ordered Sr2Ge0.5Sn0.5 in R-3m was studied in LDA, where its elastic modulus C33 equals 50.15 GPa, its elastic modulus C44 equals 20.90 GPa, its isotropic Poisson ratio (VRH) equals 0.262, its isotropic aggregate VP equals 3.660 km s⁻¹, its speed of sound (shear waves, polycrystal) equals 2.078 km s⁻¹ and its Debye temperature ΘD from the average sound velocity equals 205.8 K.

BaZnGa3 in I4mm was studied in PBEsol, where its elastic modulus C33 equals 90.21 GPa, its elastic modulus C44 equals 45.28 GPa, its isotropic Poisson ratio (VRH) equals 0.234, its isotropic aggregate VP equals 3.984 km s⁻¹, its speed of sound (shear waves, polycrystal) equals 2.349 km s⁻¹ and its Debye temperature ΘD from the average sound velocity equals 279.0 K.

Al2S2Te in I41md was studied in PBEsol, where its elastic modulus C33 equals 52.06 GPa, its elastic modulus C44 equals 21.83 GPa, its largest normal-mode wavenumber at the simulation cell's Brillouin-zone center equals 474.6 cm^-1, its isotropic Poisson ratio (VRH) equals 0.209, its isotropic aggregate VP equals 4.082 km s⁻¹ and its speed of sound (shear waves, polycrystal) equals 2.475 km s⁻¹.

Li3AsO4 in I-42m was studied in PBEsol, where its elastic modulus C33 equals 94.38 GPa, its elastic modulus C44 equals 57.08 GPa, its isotropic Poisson ratio (VRH) equals 0.270, its isotropic aggregate VP equals 6.109 km s⁻¹, its speed of sound (shear waves, polycrystal) equals 3.431 km s⁻¹ and its Debye temperature ΘD from the average sound velocity equals 520.3 K.

Within PBEsol, B2PN in P-4m2 is found to have an elastic modulus C33 of 504.8 GPa, an elastic modulus C44 of 248.0 GPa, an isotropic Poisson ratio (VRH) of 0.146, an empirical Vickers hardness estimate of 32.39 GPa, an isotropic aggregate VP of 12.70 km s⁻¹ and a speed of sound (shear waves, polycrystal) of 8.172 km s⁻¹.

K2NaNbO4 in I-4 was studied in PBEsol, where its elastic modulus C33 equals 28.73 GPa, its elastic modulus C44 equals 19.66 GPa, its isotropic Poisson ratio (VRH) equals 0.359, its isotropic aggregate VP equals 4.007 km s⁻¹, its speed of sound (shear waves, polycrystal) equals 1.880 km s⁻¹ and its Debye temperature ΘD from the average sound velocity equals 236.4 K.

Hg4SnSe5 in I4/mmm was studied in PBEsol, where its elastic modulus C33 equals 101.2 GPa, its elastic modulus C44 equals 19.72 GPa, its isotropic Poisson ratio (VRH) equals 0.343, its isotropic aggregate VP equals 3.276 km s⁻¹, its speed of sound (shear waves, polycrystal) equals 1.600 km s⁻¹ and its Debye temperature ΘD from the average sound velocity equals 187.3 K.

Ti2Mo2Ru in I4/mmm was studied in PBEsol, where its elastic modulus C33 equals 391.8 GPa, its elastic modulus C44 equals 90.68 GPa, its isotropic Poisson ratio (VRH) equals 0.289, its isotropic aggregate VP equals 6.497 km s⁻¹, its speed of sound (shear waves, polycrystal) equals 3.541 km s⁻¹ and its Debye temperature ΘD from the average sound velocity equals 478.6 K.

HfNb4 in R-3m was studied in PBEsol, where its elastic modulus C33 equals 226.9 GPa, its elastic modulus C44 equals 46.90 GPa, its isotropic Poisson ratio (VRH) equals 0.381, its isotropic aggregate VP equals 4.670 km s⁻¹, its speed of sound (shear waves, polycrystal) equals 2.051 km s⁻¹ and its Debye temperature ΘD from the average sound velocity equals 262.2 K.

Mg4RhAu in P4/mmm was studied in PBEsol, where its elastic modulus C33 equals 68.27 GPa, its elastic modulus C44 equals 65.62 GPa, its isotropic Poisson ratio (VRH) equals 0.259, its isotropic aggregate VP equals 4.409 km s⁻¹, its speed of sound (shear waves, polycrystal) equals 2.514 km s⁻¹ and its Debye temperature ΘD from the average sound velocity equals 319.9 K.

V2WRh in P4/mmm was studied in PBEsol, where its elastic modulus C33 equals 397.1 GPa, its elastic modulus C44 equals 96.09 GPa, its Drude plasma energy ħω_p averaged over directions equals 4.360 eV, its ab-plane unscreened plasma frequency equals 4.569 eV, its ωp ∥ c equals 3.910 eV and its bulk resistivity × MFP, directional mean equals 8.518 10⁻¹⁶ Ω m².

Ir2Ga3 in P-3m1 was studied in BEEF-vdW, where its elastic modulus C33 equals 255.6 GPa, its elastic modulus C44 equals 37.70 GPa, its isotropic Poisson ratio (VRH) equals 0.365, its isotropic aggregate VP equals 4.222 km s⁻¹, its speed of sound (shear waves, polycrystal) equals 1.948 km s⁻¹ and its Debye temperature ΘD from the average sound velocity equals 257.3 K.

BaGaAlSe4 in P4/nbm was studied in PBEsol, where its elastic modulus C33 equals 79.05 GPa, its elastic modulus C44 equals 15.60 GPa, its largest normal-mode wavenumber at the simulation cell's Brillouin-zone center equals 388.4 cm^-1, its isotropic Poisson ratio (VRH) equals 0.268, its isotropic aggregate VP equals 3.358 km s⁻¹ and its speed of sound (shear waves, polycrystal) equals 1.891 km s⁻¹.

Rb3YCl6 in R-3 was studied in HSE06, where its elastic modulus C33 equals 17.36 GPa, its elastic modulus C44 equals 5.42 GPa, its isotropic Poisson ratio (VRH) equals 0.325, its isotropic aggregate VP equals 2.863 km s⁻¹, its speed of sound (shear waves, polycrystal) equals 1.459 km s⁻¹ and its Debye temperature ΘD from the average sound velocity equals 147.0 K.

TiNb2Ru3 in P4/mmm was studied in PBEsol, where its elastic modulus C33 equals 339.1 GPa, its elastic modulus C44 equals 79.59 GPa, its isotropic Poisson ratio (VRH) equals 0.355, its isotropic aggregate VP equals 5.988 km s⁻¹, its speed of sound (shear waves, polycrystal) equals 2.836 km s⁻¹ and its Debye temperature ΘD from the average sound velocity equals 385.2 K.

Within rVV10, InAl3P3Sb in P3m1 is found to have an elastic modulus C33 of 139.2 GPa, an elastic modulus C44 of 28.16 GPa, an isotropic Poisson ratio (VRH) of 0.268, an empirical Vickers hardness estimate of 5.330 GPa, an isotropic aggregate VP of 5.668 km s⁻¹ and a speed of sound (shear waves, polycrystal) of 3.191 km s⁻¹.

Within PBEsol, ordered Hf1.5Zr0.5NbN3 in P-6m2 is found to have an elastic modulus C33 of 572.7 GPa, an elastic modulus C44 of 143.4 GPa, an isotropic Poisson ratio (VRH) of 0.257, an isotropic aggregate VP of 6.837 km s⁻¹, a speed of sound (shear waves, polycrystal) of 3.909 km s⁻¹ and a Debye temperature ΘD from the average sound velocity of 579.3 K.

Ir3ZnGa2 in P4/mmm was studied in PBEsol, where its elastic modulus C33 equals 360.0 GPa, its elastic modulus C44 equals 105.6 GPa, its isotropic Poisson ratio (VRH) equals 0.320, its isotropic aggregate VP equals 4.878 km s⁻¹, its speed of sound (shear waves, polycrystal) equals 2.512 km s⁻¹ and its Debye temperature ΘD from the average sound velocity equals 351.0 K.

Within PBEsol, TiPt2O6 in P-31m is found to have an elastic modulus C33 of 223.2 GPa, an elastic modulus C44 of 151.6 GPa, an isotropic Poisson ratio (VRH) of 0.296, an isotropic aggregate VP of 6.308 km s⁻¹, a speed of sound (shear waves, polycrystal) of 3.394 km s⁻¹ and a Debye temperature ΘD from the average sound velocity of 515.8 K.

Within PBEsol, Ti2Si2TeSe in P4mm is found to have an elastic modulus C33 of 66.04 GPa, an elastic modulus C44 of 69.67 GPa, an isotropic Poisson ratio (VRH) of 0.199, an isotropic aggregate VP of 5.401 km s⁻¹, a speed of sound (shear waves, polycrystal) of 3.312 km s⁻¹ and a Debye temperature ΘD from the average sound velocity of 420.9 K.

BaMgTl2Cl6 in R-3 was studied in PBEsol, where its elastic modulus C33 equals 22.75 GPa, its elastic modulus C44 equals 8.81 GPa, its isotropic Poisson ratio (VRH) equals 0.349, its isotropic aggregate VP equals 2.716 km s⁻¹, its speed of sound (shear waves, polycrystal) equals 1.308 km s⁻¹ and its Debye temperature ΘD from the average sound velocity equals 140.9 K.

Ta3Nb2CN4 in P-6m2 was studied in PBEsol, where its elastic modulus C33 equals 827.1 GPa, its elastic modulus C44 equals 206.4 GPa, its isotropic Poisson ratio (VRH) equals 0.228, its isotropic aggregate VP equals 7.216 km s⁻¹, its speed of sound (shear waves, polycrystal) equals 4.286 km s⁻¹ and its Debye temperature ΘD from the average sound velocity equals 640.1 K.

BaPdP in P6_3/mmc was studied in PBEsol, where its elastic modulus C33 equals 108.4 GPa, its elastic modulus C44 equals 29.17 GPa, its Drude plasma energy ħω_p averaged over directions equals 4.501 eV, its ab-plane unscreened plasma frequency equals 5.420 eV, its ωp ∥ c equals 1.426 eV and its bulk resistivity × MFP, directional mean equals 15.63 10⁻¹⁶ Ω m².

Within PBEsol, Ag2SbTe in P-6m2 is found to have an elastic modulus C33 of 117.4 GPa, an elastic modulus C44 of 18.26 GPa, a Drude plasma energy ħω_p averaged over directions of 6.726 eV, an ab-plane unscreened plasma frequency of 6.432 eV, an ωp ∥ c of 7.279 eV and a bulk resistivity × MFP, directional mean of 10.76 10⁻¹⁶ Ω m².

Within PBEsol, Zr2Ti2PbSn in I4mm is found to have an elastic modulus C33 of 201.2 GPa, an elastic modulus C44 of 56.87 GPa and an isotropic Poisson ratio (VRH) of 0.323.

Within PBEsol, Ta3Mo2 in I4/mmm is found to have an elastic modulus C33 of 365.4 GPa, an elastic modulus C44 of 56.18 GPa, an isotropic Poisson ratio (VRH) of 0.362, an isotropic aggregate VP of 4.750 km s⁻¹, a speed of sound (shear waves, polycrystal) of 2.210 km s⁻¹ and a Debye temperature ΘD from the average sound velocity of 290.8 K.

Within GAM, PtNiSi in P4_2/mmc is found to have an elastic modulus C33 of 260.6 GPa, an elastic modulus C44 of 59.05 GPa, an isotropic Poisson ratio (VRH) of 0.377, an isotropic aggregate VP of 4.760 km s⁻¹, a speed of sound (shear waves, polycrystal) of 2.114 km s⁻¹ and a Debye temperature ΘD from the average sound velocity of 294.1 K.

AgLaRu2Ge2 in P4mm was studied in PBEsol, where its elastic modulus C33 equals 175.4 GPa, its elastic modulus C44 equals 6.04 GPa, its Drude plasma energy ħω_p averaged over directions equals 2.133 eV, its ab-plane unscreened plasma frequency equals 2.399 eV, its ωp ∥ c equals 1.462 eV and its bulk resistivity × MFP, directional mean equals 35.14 10⁻¹⁶ Ω m².

ZnRh2Pt in I4/mmm was studied in PBEsol, where its elastic modulus C33 equals 330.9 GPa, its elastic modulus C44 equals 140.4 GPa, its Drude plasma energy ħω_p averaged over directions equals 3.088 eV, its ab-plane unscreened plasma frequency equals 3.126 eV, its ωp ∥ c equals 3.010 eV and its bulk resistivity × MFP, directional mean equals 14.60 10⁻¹⁶ Ω m².

Within PBEsol, ZrAgZn2 in P4/mmm is found to have an elastic modulus C33 of 119.5 GPa, an elastic modulus C44 of 77.86 GPa, a Drude plasma energy ħω_p averaged over directions of 4.550 eV, an ab-plane unscreened plasma frequency of 4.057 eV, an ωp ∥ c of 5.402 eV and a bulk resistivity × MFP, directional mean of 10.81 10⁻¹⁶ Ω m².

Ti3TaSn2 in P-3m1 was studied in PBEsol, where its elastic modulus C33 equals 246.2 GPa, its elastic modulus C44 equals 53.14 GPa, its Drude plasma energy ħω_p averaged over directions equals 2.544 eV, its ab-plane unscreened plasma frequency equals 2.299 eV, its ωp ∥ c equals 2.975 eV and its bulk resistivity × MFP, directional mean equals 19.76 10⁻¹⁶ Ω m².

MoPt8 in I4/mmm was studied in PBEsol, where its elastic modulus C33 equals 392.4 GPa, its elastic modulus C44 equals 121.2 GPa, its isotropic Poisson ratio (VRH) equals 0.349, its isotropic aggregate VP equals 4.543 km s⁻¹, its speed of sound (shear waves, polycrystal) equals 2.186 km s⁻¹ and its Debye temperature ΘD from the average sound velocity equals 296.7 K.